Q: What does r2SCAN+rVV10 give for the lithium aluminum selenide LiAlSe2 [Pna21]?
A: The electron DOS mass is 0.35 m0, the density of states effective mass of holes m_dh is 1.58 m0, the minimum CB to CB+1 separation ΔE_min around the CBM is 0.45 eV, the effective electron mass m_n* in the direction of lowest mass is 0.29 m0, the electron effective mass in the heaviest direction is 0.43 m0 and the energy separation between the CBM and the opposite-spin conduction band edge is 0.00 eV.

Q: What does DFT-r2SCAN give for the (10-10) surface plane of hexagonal GaO3Y [P63cm]?
A: The surface energy γ is 1.10 J/m2.

Q: What does HSEsol give for the bismuth scandium indium oxide Bi12Sc11InO48 [C2]?
A: The net magnetic moment μ is 0.00 Bohr magnetons per atom.

Task: estimate the DD-r2SCANH with spin-orbit coupling result for Ag7Bi8Cl40K8Na [C2].
Answer: calculated bandgap energy 4.13 eV

Q: What does r2SCAN+rVV10 give for a neutral Se-site vacancy (V(Se)) in AgCd2InS2Se2 [Cm]?
A: The net magnetic moment of the vacancy supercell relative to the pristine supercell is 0.00 μB.

Task: estimate the r2SCAN+rVV10 result for a neutral N-site vacancy (V(N)) in praseodymium cobalt nitride Pr2CoN3 [Immm] (remark: 4f moments left out).
Answer: net magnetic moment of the vacancy supercell relative to the pristine supercell 0.10 μB

Task: estimate the DFT-r2SCAN result for Ti2VNi12Al [P-6m2].
Answer: density 8.19 g/cm³, E_hull (compound itself excluded from the hull) 5 meV per atom, E_coh 4.99 eV/atom and electronic density of states at the Fermi level N(E_F) 0.18 per eV per atom

Q: What does DFT-r2SCAN give for the (211) surface of Pr2CdSi2 [P4/mbm]?
A: The surface energy γ is 1.10 J/m2.

Task: estimate the the study of a defect in DD-RSH-CAM (with r2SCAN's lattice and size correction) result for Co in an interstitial position (Co(i)) in ordered ZnSe0.75S0.25 [P-43m].
Answer: min(E_T − E_V, E_C − E_T) for the deepest defect level in DD-RSH-CAM 1.53 eV

Q: What does DFT-r2SCAN give for Cu3Mn4ThO12 [Im-3]?
A: The highest magnetic moment on any atom is 2.95 μB, the net magnetization is 0.65 T, the magnitude of the spin polarization at the Fermi level is 100 % and the E(lowest non-FM order) − E(FM) is -88 meV per magnetic atom.
Experimentally, it has a saturation moment per atom of 0.45 μB.

Task: estimate the DFT-r2SCAN result for SmCuCd intermetallic [P-62m].
Answer: volume per atom 21.5 Å³ per atom

Q: What does TASK give for ZrTi2O6 [Pbcn]?
A: The calculated TASK lowest direct band gap minus fundamental band gap is 0.00 eV.